{"compound": "Mg4CdTe5", "space_group": "P3m1", "method": "AMSET without the carriers' screening of phonons (r2SCAN's bands fitted to HSE06's, with spin-orbit coupling)", "μn from AMSET at 900 K and 10¹⁹ electrons/cm³ [cm2/V·s]": 29}